Calculated properties

When rock salt mercuric oxide (at a pressure of 8 GPa) is calculated with DFT-r2SCAN, the density of states within about 0.2 eV of the Fermi level is 0.350 states/eV per atom and the mean Fermi velocity is 3.164 10⁵ m/s.
We ran DFT-PBEsol on Zn4Pb3Se7 in No. 8 and found that its hole mass (harmonic mean over directions) is 0.766 m_e.
We ran DFT-PBEsol on Ca6Al2O in Fm-3m (remark: without LO-TO splitting) and found that its highest zone-center phonon is 306 cm-1.
We ran DFT-PBEsol on lithium in No. 139 and found that its density is 0.575 g/cm³, its mean distance to the nearest neighbour is 3.018 Å, its lattice constant a is 3.120 Å and its lattice constant c is 4.117 Å. In the lab, Li (Im-3m) shows a density of 0.534 g/cm³ (at STP).